Computed values

amorphous InGaZnO₄ surface with OH at an areal density of 6.9 nm⁻², surface Ga atom (bonded to 3 O, and to C of the adsorbate; 1.0 Å below the adsorbate-free surface's top heavy atom) beside reacted GaMe3 (split into C2H6Ga (on O) and CH3 (on Ga)), θ = 0.86 nm⁻² | r²SCAN ΔSCF on r²SCAN+rVV10 geometries (remark: its lab check passed, but had no case like this; one small patch, and a learned potential made the glass; the surface is metastable, as it has a lower form; its calibration, in a metal, may not carry over; other products may be lower) | Ga 2p3/2 BE (vs. E_vac of the adsorbate-free surface, one-point calibration to experiment): 1121.74 eV
β-Ga₂O₃ (010) surface without adsorbates, surface Ga atom (bonded to 3 O, and to O of the adsorbate; 0.1 Å above the adsorbate-free surface's top heavy atom) beside reacted acetylacetone (enol) (split into C5H7O2 (on Ga) and H (on O)), θ = 0.73 nm⁻² | HSE06 ΔSCF on r²SCAN+rVV10 geometries (remark: its lab check passed, but had no case like this; the surface is metastable, as it has a lower form; its calibration, in a metal, may not carry over; other products may be lower) | Ga 2p3/2 BE (vs. E_vac of the adsorbate-free surface, one-point calibration to experiment): 1123.95 eV